First-principles data

crystal  space group  system  functional  remark  result
Heusler Pd2HfAl  Fm-3m  -  r²SCAN, harmonic  -  lowest zone-center optical phonon frequency from r2SCAN (imaginary modes shown as negative) 74 cm^-1; r2SCAN maximum zone-center phonon frequency without the nonanalytic correction 238 cm^-1; softest cell-doubling zone-boundary phonon in r2SCAN (imaginary frequencies given as negative) 36 cm^-1; largest imaginary phonon frequency (r2SCAN, given as negative, 0 if none) 0 cm^-1; phonon cutoff frequency from r2SCAN 266 cm^-1; average phonon frequency ⟨ω⟩ calculated with r2SCAN 134 cm^-1
Pr2GeS  P4/mmm, tetragonal  -  HSE06  4f levels left out  calculated electronic band gap 0.00 eV
Sc16InGe7Se32  P-43m, cubic  -  HSEsol  -  atomic volume 25.0 Å³/atom
Ti2CuSi2  P4/mbm  -  r²SCAN  -  bulk modulus B0 153 GPa
Mn6FeSnN2  Fm-3m, cubic  -  r²SCAN  -  G-modulus 81 GPa; modulus of elasticity in tension 201 GPa
Cu16Cd7NiO32  I-4, tetragonal  -  r²SCAN+U  the magnetic order is undecided  max. atomic moment 1.76 μ_B; saturation magnetization 0.04 T; E(lowest non-FM order) − E(FM) 0.0 meV per magnetic atom
layered perovskite Sr2MoO4  -  -  HSE06  -  max. atomic moment 0.91 μ_B; saturation magnetization 0.00 T; E(lowest non-FM order) − E(FM) -177 meV per magnetic atom
KLaSiSe4  P21, monoclinic  -  r²SCAN  -  atomic volume 29.8 Å³/atom
Ca3PbTi4O12  Pm  neutral Ti vacancy  r²SCAN  -  M_tot(with vacancy) − M_tot(pristine) 0.00 μ_B
InGa3N4  P-43m  -  r²SCAN  -  magnetic moment 0.00 Bohr magnetons per atom
MgTiN2  R-3m, rhombohedral  -  PBEsol  -  high-frequency dielectric constant 11.61; lowest optical phonon frequency ω_opt(Γ) 49 cm^-1; highest zone-centre vibrational frequency including the LO shift 687 cm^-1
W3Re  Pm-3n, cubic  -  r²SCAN  -  atomic volume 15.8 Å³/atom
β-cadmium diphosphide  P43212, tetragonal  cadmium vacancy (V_Cd)  the study of a defect (r²SCAN, against HSE06's band edges)  -  defect formation energy at mid-gap under the most favorable growth conditions 1.74 eV
(210) Hg4BeSe5 surface  I-4, tetragonal  against: water  r²SCAN+rVV10  -  ionization energy (IE) calculated with a semilocal XC functional 5.62 eV; EA (semi-local DFT) 5.49 eV
ordered Cd0.25Zn0.75Se  P-43m, cubic  -  derived from HSE06, and from the study of doping limits (r²SCAN, against HSE06's band edges)  -  separation of the n-type and p-type Fermi-level pinning energies 2.81 eV
(20-1) Y2Hf2N3 surface  C2/m, monoclinic  -  r²SCAN  -  E_vac − EF 3.04 eV